Simulation summary

Task: estimate the r2SCAN result for Rh dissolved interstitially in a-Si:H with 10% H (charge -1, mean over cells' lowest sites) (remark: this method missed its lab check; a learned potential made the glass).
Answer: distance between Rh and the closest atom 2.25 Å

Task: estimate the r2SCAN result for an extra Rh atom in amorphous CaMgSi2O6 (charge 0, mean over cells' lowest sites) (remark: this method missed its lab check; a learned potential made the glass).
Answer: distance between Rh and the closest atom 2.05 Å

Q: What does r2SCAN give for an added Rh atom in a-TiO2 (charge +2, mean over cells' lowest sites) (remark: this method missed its lab check; a learned potential made the glass)?
A: The distance between Rh and the closest atom is 1.99 Å.

Q: What does r2SCAN give for an added Rh atom in a-SrTiO3 (charge +1, mean over cells' lowest sites) (remark: this method missed its lab check; a learned potential made the glass)?
A: The distance between Rh and the closest atom is 2.03 Å.

Task: estimate the r2SCAN result for an extra Rh atom in amorphous silicon oxycarbide with 9% C and no H (charge 0, mean over cells' lowest sites) (remark: this method missed its lab check; the glass is a bond-switching model).
Answer: distance between Rh and the closest atom 2.09 Å